With DFT-r2SCAN, we obtain for a (10-10) film of Na3Ba3As2Bi (about 7 Å thick (on the ordered crystal's own axes), with Ca for the outermost Ba) an ionization potential of 3.06 eV.

With rVV10, we obtain for an isolated sheet of GaAlSe3 (space group Cmc21) (3-layer) an ionization potential of 6.04 eV.

Calculations on the (100) surface plane of Zn2AlNO2 (space group Cmc21) (4.7 Å thick) with PBEsol+D3(BJ) yield an ionization potential of 5.47 eV.

Calculations on the (11-20) surface plane of KLuO2 (space group P63/mmc) (6.7 Å thick) with DFT-r2SCAN yield an ionization potential of 3.30 eV.